{"compound": "the reaction CH3CCHC* → CH2CCHC* + H* on Co/Si-terminated CoSi(100)", "method": "harmonic transition-state theory on r2SCAN+rVV10//rev-vdW-DF2", "remark": "the same calculation in rev-vdW-DF2 missed its lab check on barriers; the slab's lower magnetic state isn't used", "log10 k_fwd (s⁻¹) at 200 °C": 5.7, "log10 k_fwd (s⁻¹) at 300 °C": 7.0, "log10 k_fwd (s⁻¹) at 400 °C": 7.9, "log₁₀(k_−1/s⁻¹), reverse step, per site with θ = 1 for each reacting adsorbate, T = 300 °C": 10.5}
{"compound": "*CH2CHCHCH2O + *O → *CH2CHCCH2O + *OH on Ru(10-15)", "method": "harmonic transition-state theory on rev-vdW-DF2", "remark": "this method missed its lab check on barriers", "log10 of the forward rate constant in s⁻¹ at 200 °C, per site at unit coverages": -5.6, "log10 of the forward rate constant in s⁻¹ at 300 °C, per site at unit coverages": -2.4, "log10 of the forward rate constant in s⁻¹ at 400 °C, per site at unit coverages": -0.1, "log₁₀(k_−1/s⁻¹), reverse step, per site with θ = 1 for each reacting adsorbate, T = 300 °C": 0.6}
{"compound": "*CH2 → *CH + *H over Mo(321)", "method": "harmonic transition-state theory on optB88-vdW//rev-vdW-DF2", "remark": "the same calculation in rev-vdW-DF2 missed its lab check on barriers", "log10 k_fwd (s⁻¹) at 200 °C": 9.4, "log10 k_fwd (s⁻¹) at 300 °C": 10.0, "log10 k_fwd (s⁻¹) at 400 °C": 10.4, "log₁₀(k_−1/s⁻¹), reverse step, per site with θ = 1 for each reacting adsorbate, T = 300 °C": 3.6}
{"compound": "the reaction AlH* → Al* + H* on Rh(111)", "method": "harmonic transition-state theory on r2SCAN+rVV10//rev-vdW-DF2", "remark": "the same calculation in rev-vdW-DF2 missed its lab check on barriers; an earlier saddle may be higher; the slab's lower magnetic state isn't used", "log10 k_fwd (s⁻¹) at 200 °C": 12.4, "log10 k_fwd (s⁻¹) at 300 °C": 12.5, "log10 k_fwd (s⁻¹) at 400 °C": 12.6, "log₁₀(k_−1/s⁻¹), reverse step, per site with θ = 1 for each reacting adsorbate, T = 300 °C": 10.9}
{"compound": "*CH3C(CH)OH → *CH3C(C)OH + *H over Ir(211)", "method": "harmonic transition-state theory on rev-vdW-DF2", "remark": "this method missed its lab check on barriers", "log10 k_fwd (s⁻¹) at 200 °C": 6.2, "log10 k_fwd (s⁻¹) at 300 °C": 7.3, "log10 k_fwd (s⁻¹) at 400 °C": 8.2, "log₁₀(k_−1/s⁻¹), reverse step, per site with θ = 1 for each reacting adsorbate, T = 300 °C": 3.8}
{"compound": "reaction Mo((CH3)3CNH)(NH)* → Mo((CH3)3CNH)N* + H* on Mo/N-terminated β-Mo2N(001)", "method": "harmonic transition-state theory on r2SCAN+rVV10//rev-vdW-DF2", "remark": "the same calculation in rev-vdW-DF2 missed its lab check on barriers", "log10 k_fwd (s⁻¹) at 200 °C": 1.0, "log10 k_fwd (s⁻¹) at 300 °C": 3.1, "log10 k_fwd (s⁻¹) at 400 °C": 4.6, "log₁₀(k_−1/s⁻¹), reverse step, per site with θ = 1 for each reacting adsorbate, T = 300 °C": 3.6}
{"compound": "SiI3CH3 dissociation into CH3 and SiI3 on the Si-terminated (011) surface of PtSi (lattice axes b < a < c)", "method": "harmonic transition-state theory on RPBE//rev-vdW-DF2", "remark": "only an estimate, as no saddle converged; further bonds break past the saddle; the reactant is unbound in this method, so this means little", "log10 k_fwd (s⁻¹) at 200 °C": 0.0, "log10 k_fwd (s⁻¹) at 300 °C": 2.4, "log10 k_fwd (s⁻¹) at 400 °C": 4.0}
{"compound": "SiI3N(CH3)2(ads) → SiI2N(CH3)2(ads) + I(ads) on hexagonal MoSi2(10-11) (Si termination)", "method": "harmonic transition-state theory on RPBE//rev-vdW-DF2", "remark": "the surface itself rearranges; the reactant is unbound in this method, so this means little", "log10 k_fwd (s⁻¹) at 200 °C": 7.3, "log10 k_fwd (s⁻¹) at 300 °C": 8.3, "log10 k_fwd (s⁻¹) at 400 °C": 9.0}
{"compound": "decomposition of adsorbed SiI4 to adsorbed SiI3 and adsorbed I on silicon-terminated TiSi(210) (indexed with b < c < a)", "method": "harmonic transition-state theory on RPBE//rev-vdW-DF2", "remark": "an adsorbate has partly split; it probably has a faster way to split", "log10 k_fwd (s⁻¹) at 200 °C": 11.5, "log10 k_fwd (s⁻¹) at 300 °C": 11.7, "log10 k_fwd (s⁻¹) at 400 °C": 11.7, "log₁₀(k_−1/s⁻¹), reverse step, per site with θ = 1 for each reacting adsorbate, T = 300 °C": 7.0}
{"compound": "reaction Ni(CH2CHCH)* → Ni* + CH2CHCH* on Al/Ni-terminated NiAl(110) precovered with 6.4 Al(CH3) per nm²", "system": "0.94 nm² cell", "method": "harmonic transition-state theory on RPBE//rev-vdW-DF2", "remark": "the layer rearranges into a higher form than its reference, and a lower one may exist; an adsorbed state may be short-lived; the barrier may be far too high, as the path may not begin at the reactant's lowest pose; the saddle has no imaginary mode on a rigid slab; the barrier may be too low, as DFT didn't follow the whole path", "log10 k_fwd (s⁻¹) at 200 °C": 1.5, "log10 k_fwd (s⁻¹) at 300 °C": 3.5, "log10 k_fwd (s⁻¹) at 400 °C": 4.9, "log₁₀(k_−1/s⁻¹), reverse step, per site with θ = 1 for each reacting adsorbate, T = 300 °C": 3.8}
{"compound": "the reaction PH2* → PH* + H* on Ni/Si-terminated NiSi(111)", "method": "harmonic transition-state theory on optB88-vdW//rev-vdW-DF2", "remark": "the same calculation in rev-vdW-DF2 missed its lab check on barriers; the surface itself rearranges", "log10 k_fwd (s⁻¹) at 200 °C": 9.5, "log10 k_fwd (s⁻¹) at 300 °C": 10.1, "log10 k_fwd (s⁻¹) at 400 °C": 10.4, "log₁₀(k_−1/s⁻¹), reverse step, per site with θ = 1 for each reacting adsorbate, T = 300 °C": 6.0}
{"compound": "*CH2CNHC → *CH2CNC + *H over Ni(111)", "method": "harmonic transition-state theory on optB88-vdW//rev-vdW-DF2", "remark": "the same calculation in rev-vdW-DF2 missed its lab check on barriers", "log10 k_fwd (s⁻¹) at 200 °C": 2.0, "log10 k_fwd (s⁻¹) at 300 °C": 4.0, "log10 k_fwd (s⁻¹) at 400 °C": 5.4, "log₁₀(k_−1/s⁻¹), reverse step, per site with θ = 1 for each reacting adsorbate, T = 300 °C": 2.1}
{"compound": "*CH3C(CH2)N + *O → *CH3C(CH)N + *OH on W(110)", "method": "harmonic transition-state theory on RPBE//rev-vdW-DF2", "log10 of the forward rate constant in s⁻¹ at 200 °C, per site at unit coverages": 0.0, "log10 of the forward rate constant in s⁻¹ at 300 °C, per site at unit coverages": 2.3, "log10 of the forward rate constant in s⁻¹ at 400 °C, per site at unit coverages": 3.9, "log₁₀(k_−1/s⁻¹), reverse step, per site with θ = 1 for each reacting adsorbate, T = 300 °C": 8.6}
{"compound": "W(CO)* ⟶ W* + CO* dissociation on the Si-terminated (112) facet of WSi2 (tetragonal phase)", "method": "harmonic transition-state theory on rev-vdW-DF2", "remark": "this method missed its lab check on barriers", "log10 k_fwd (s⁻¹) at 200 °C": -1.6, "log10 k_fwd (s⁻¹) at 300 °C": 1.0, "log10 k_fwd (s⁻¹) at 400 °C": 2.6, "log₁₀(k_−1/s⁻¹), reverse step, per site with θ = 1 for each reacting adsorbate, T = 300 °C": 13.1}
{"compound": "reaction TaNF* + H* → TaN* + HF* on N-terminated ε-TaN(10-11)", "method": "harmonic transition-state theory on r2SCAN+rVV10//rev-vdW-DF2", "remark": "the same calculation in rev-vdW-DF2 missed its lab check on barriers; a reactant or product has no intact minimum", "log10 of the forward rate constant in s⁻¹ at 200 °C, per site at unit coverages": -29.5, "log10 of the forward rate constant in s⁻¹ at 300 °C, per site at unit coverages": -21.9, "log10 of the forward rate constant in s⁻¹ at 400 °C, per site at unit coverages": -16.6}
{"compound": "*CH3CH(CH3)NC(CH3)NC(CH2)CH2 → *CH3CH(CH2)NC(CH3)NC(CH2)CH2 + *H over Cu(111)", "method": "harmonic transition-state theory on rev-vdW-DF2", "remark": "this method missed its lab check on barriers", "log10 k_fwd (s⁻¹) at 200 °C": -0.8, "log10 k_fwd (s⁻¹) at 300 °C": 1.6, "log10 k_fwd (s⁻¹) at 400 °C": 3.2, "log₁₀(k_−1/s⁻¹), reverse step, per site with θ = 1 for each reacting adsorbate, T = 300 °C": 7.2}
{"compound": "reaction chd* → cyclo[CH2CHCHCHCHCH]* + H* on Al-terminated Al3Ti(110)", "system": "chd: 1,3-cyclohexadiene", "method": "harmonic transition-state theory on RPBE//rev-vdW-DF2", "remark": "the reactant is unbound in this method, so this means little", "log10 k_fwd (s⁻¹) at 200 °C": 3.5, "log10 k_fwd (s⁻¹) at 300 °C": 5.1, "log10 k_fwd (s⁻¹) at 400 °C": 6.3}
{"compound": "Al(CH3)2 + TaBr5 → Al(CH3)2Br + TaBr4 reaction with all species adsorbed on Al-terminated Al3Ta(110)", "method": "harmonic transition-state theory on r2SCAN+rVV10//rev-vdW-DF2", "remark": "the same calculation in rev-vdW-DF2 missed its lab check on barriers; a lower minimum lies just before the saddle", "log10 of the forward rate constant in s⁻¹ at 200 °C, per site at unit coverages": 11.7, "log10 of the forward rate constant in s⁻¹ at 300 °C, per site at unit coverages": 11.8, "log10 of the forward rate constant in s⁻¹ at 400 °C, per site at unit coverages": 11.8}
{"compound": "MoOCl4* → MoOCl3* + Cl* on the Si-terminated Mo5Si3(110) surface", "method": "harmonic transition-state theory on RPBE//rev-vdW-DF2", "remark": "it probably has a faster way to split", "log10 k_fwd (s⁻¹) at 200 °C": 12.4, "log10 k_fwd (s⁻¹) at 300 °C": 12.5, "log10 k_fwd (s⁻¹) at 400 °C": 12.5, "log10 of the reactive uptake coefficient per gas-surface collision at T = 300 °C": 0.0}
{"compound": "reaction TiCpCl2* + AlH3Cl* → TiHCpCl2* + AlH2Cl* on Al-terminated γ-TiAl(110)", "method": "harmonic transition-state theory on r2SCAN+rVV10//rev-vdW-DF2", "remark": "the same calculation in rev-vdW-DF2 missed its lab check on barriers; the energy of spin polarization is rev-vdW-DF2's; a bond is so stretched that an adsorbate may be little more than its pieces; the barrier may be far too high, as the path may not begin at the reactant's lowest pose; the slab's lower magnetic state isn't used; further bonds break past the saddle", "log10 of the forward rate constant in s⁻¹ at 200 °C, per site at unit coverages": 8.9, "log10 of the forward rate constant in s⁻¹ at 300 °C, per site at unit coverages": 9.5, "log10 of the forward rate constant in s⁻¹ at 400 °C, per site at unit coverages": 10.0}
{"compound": "decomposition of adsorbed CH3NH2 to adsorbed CH3NH and adsorbed H on silicon-terminated HfSi(210) (indexed with b < c < a)", "method": "harmonic transition-state theory on rev-vdW-DF2", "remark": "this method missed its lab check on barriers", "log10 k_fwd (s⁻¹) at 200 °C": 2.9, "log10 k_fwd (s⁻¹) at 300 °C": 4.6, "log10 k_fwd (s⁻¹) at 400 °C": 5.9, "log₁₀(k_−1/s⁻¹), reverse step, per site with θ = 1 for each reacting adsorbate, T = 300 °C": 7.3, "log10 of the reactive uptake coefficient per gas-surface collision at T = 300 °C": -0.1}
{"compound": "reaction Ni(CH2CCH2)(Cp)* → Ni(Cp)* + CH2CCH2* on Si-terminated NiSi2(111)", "method": "harmonic transition-state theory on optB88-vdW//rev-vdW-DF2", "remark": "the same calculation in rev-vdW-DF2 missed its lab check on barriers; the barrier may be far too high, as the path may not begin at the reactant's lowest pose", "log10 k_fwd (s⁻¹) at 200 °C": 7.5, "log10 k_fwd (s⁻¹) at 300 °C": 8.5, "log10 k_fwd (s⁻¹) at 400 °C": 9.2, "log₁₀(k_−1/s⁻¹), reverse step, per site with θ = 1 for each reacting adsorbate, T = 300 °C": 4.1}
{"compound": "ring-opening step cyclo[CCHCHCHCH]* -> CHCHCHCHC* on the Co(0001) surface", "method": "harmonic transition-state theory on r2SCAN+rVV10//rev-vdW-DF2", "remark": "the same calculation in rev-vdW-DF2 missed its lab check on barriers", "log10 k_fwd (s⁻¹) at 200 °C": 8.3, "log10 k_fwd (s⁻¹) at 300 °C": 9.0, "log10 k_fwd (s⁻¹) at 400 °C": 9.5, "common logarithm of the rate constant of the back reaction in s⁻¹ at 300 °C": 5.6}
{"compound": "the reaction Al(C2H5)F* → AlF* + C2H5* on Al/Rh-terminated RhAl(110)", "method": "harmonic transition-state theory on optB88-vdW//rev-vdW-DF2", "remark": "the same calculation in rev-vdW-DF2 missed its lab check on barriers", "log10 k_fwd (s⁻¹) at 200 °C": 5.6, "log10 k_fwd (s⁻¹) at 300 °C": 6.8, "log10 k_fwd (s⁻¹) at 400 °C": 7.7, "log₁₀(k_−1/s⁻¹), reverse step, per site with θ = 1 for each reacting adsorbate, T = 300 °C": 8.7}